Simulation summary

- Cu2B2SeS3 (No. 5), at 600 K: r2SCAN third- to second-order force ratio F3/F2 in percent at classical thermal displacements 22, percent 4-phonon contribution to τ⁻¹ of heat-carrying phonons 12, tunnelling contribution as a percentage of thermal conductivity 7
- Sm2ThS5 (No. 62), at 600 K: r2SCAN third- to second-order force ratio F3/F2 in percent at classical thermal displacements 22, percent 4-phonon contribution to τ⁻¹ of heat-carrying phonons 9, tunnelling contribution as a percentage of thermal conductivity 29
- Dy2TiO5 (No. 62), at 600 K: r2SCAN third- to second-order force ratio F3/F2 in percent at classical thermal displacements 20, percent 4-phonon contribution to τ⁻¹ of heat-carrying phonons 6, tunnelling contribution as a percentage of thermal conductivity 19
- Zn3In2F8 (No. 12), at 300 K: r2SCAN+rVV10 third- to second-order force ratio F3/F2 in percent at classical thermal displacements 27, percent 4-phonon contribution to τ⁻¹ of heat-carrying phonons 12, tunnelling contribution as a percentage of thermal conductivity 19
- BaNiAtO6 (No. 5), at 300 K: r2SCAN+U third- to second-order force ratio F3/F2 in percent at classical thermal displacements 16, percent 4-phonon contribution to τ⁻¹ of heat-carrying phonons 5, tunnelling contribution as a percentage of thermal conductivity 3
- CuHg2InS4 (No. 31), at 300 K: r2SCAN third- to second-order force ratio F3/F2 in percent at classical thermal displacements 25, percent 4-phonon contribution to τ⁻¹ of heat-carrying phonons 32, tunnelling contribution as a percentage of thermal conductivity 10
- IrAl3 (No. 194), at 600 K: r2SCAN third- to second-order force ratio F3/F2 in percent at classical thermal displacements 23, percent 4-phonon contribution to τ⁻¹ of heat-carrying phonons 10, tunnelling contribution as a percentage of thermal conductivity 15
- Ba3Al2P4 (No. 15), at 600 K: r2SCAN+rVV10 third- to second-order force ratio F3/F2 in percent at classical thermal displacements 28, percent 4-phonon contribution to τ⁻¹ of heat-carrying phonons 15, tunnelling contribution as a percentage of thermal conductivity 18
- ordered Hg0.5Zn0.5Se (No. 122), at 300 K: r2SCAN+rVV10 third- to second-order force ratio F3/F2 in percent at classical thermal displacements 24, percent 4-phonon contribution to τ⁻¹ of heat-carrying phonons 37, tunnelling contribution as a percentage of thermal conductivity 13
- Ba4Sb2O (I4mm), at 300 K: r2SCAN+rVV10 third- to second-order force ratio F3/F2 in percent at classical thermal displacements 19, percent 4-phonon contribution to τ⁻¹ of heat-carrying phonons 9, tunnelling contribution as a percentage of thermal conductivity 8
- Ca3PbH2 (No. 63), at 300 K: r2SCAN third- to second-order force ratio F3/F2 in percent at classical thermal displacements 20, percent 4-phonon contribution to τ⁻¹ of heat-carrying phonons 9, tunnelling contribution as a percentage of thermal conductivity 7
- La2TiS5 (No. 62), at 600 K: r2SCAN third- to second-order force ratio F3/F2 in percent at classical thermal displacements 21, percent 4-phonon contribution to τ⁻¹ of heat-carrying phonons 9, tunnelling contribution as a percentage of thermal conductivity 28
- YBiSe3 (No. 11), at 300 K: r2SCAN+rVV10 third- to second-order force ratio F3/F2 in percent at classical thermal displacements 20, percent 4-phonon contribution to τ⁻¹ of heat-carrying phonons 8, tunnelling contribution as a percentage of thermal conductivity 7
- PbGaO(BO3) (No. 62), at 600 K: r2SCAN third- to second-order force ratio F3/F2 in percent at classical thermal displacements 19, percent 4-phonon contribution to τ⁻¹ of heat-carrying phonons 12, tunnelling contribution as a percentage of thermal conductivity 25
- CuSO4 (Pnma), at 300 K: r2SCAN third- to second-order force ratio F3/F2 in percent at classical thermal displacements 14, percent 4-phonon contribution to τ⁻¹ of heat-carrying phonons 20, tunnelling contribution as a percentage of thermal conductivity 15
- CaBi2O4 (No. 12), at 300 K: r2SCAN third- to second-order force ratio F3/F2 in percent at classical thermal displacements 16, percent 4-phonon contribution to τ⁻¹ of heat-carrying phonons 10, tunnelling contribution as a percentage of thermal conductivity 8
- MgGaN (No. 129), at 600 K: r2SCAN third- to second-order force ratio F3/F2 in percent at classical thermal displacements 23, percent 4-phonon contribution to τ⁻¹ of heat-carrying phonons 18, tunnelling contribution as a percentage of thermal conductivity 7
- ZnIrAsO6 (No. 163), at 300 K: r2SCAN third- to second-order force ratio F3/F2 in percent at classical thermal displacements 12, percent 4-phonon contribution to τ⁻¹ of heat-carrying phonons 10, tunnelling contribution as a percentage of thermal conductivity 4
- Na5ReO6 (No. 12), at 300 K: r2SCAN third- to second-order force ratio F3/F2 in percent at classical thermal displacements 21, percent 4-phonon contribution to τ⁻¹ of heat-carrying phonons 20, tunnelling contribution as a percentage of thermal conductivity 11
- BaMgO2 (No. 152), at 600 K: r2SCAN third- to second-order force ratio F3/F2 in percent at classical thermal displacements 24, percent 4-phonon contribution to τ⁻¹ of heat-carrying phonons 12, tunnelling contribution as a percentage of thermal conductivity 25
- MnFeTi(PO4)3 (No. 161), at 300 K: r2SCAN+U third- to second-order force ratio F3/F2 in percent at classical thermal displacements 13, percent 4-phonon contribution to τ⁻¹ of heat-carrying phonons 19, tunnelling contribution as a percentage of thermal conductivity 27
- Nb3SeI3Br4 (No. 156), at 300 K: r2SCAN+rVV10 third- to second-order force ratio F3/F2 in percent at classical thermal displacements 15, percent 4-phonon contribution to τ⁻¹ of heat-carrying phonons 4, tunnelling contribution as a percentage of thermal conductivity 2
- LiB6C (No. 38), at 300 K: r2SCAN third- to second-order force ratio F3/F2 in percent at classical thermal displacements 12, percent 4-phonon contribution to τ⁻¹ of heat-carrying phonons 4, tunnelling contribution as a percentage of thermal conductivity 1
- Ba2CaSe3 (No. 164), at 600 K: r2SCAN+rVV10 third- to second-order force ratio F3/F2 in percent at classical thermal displacements 26, percent 4-phonon contribution to τ⁻¹ of heat-carrying phonons 16, tunnelling contribution as a percentage of thermal conductivity 7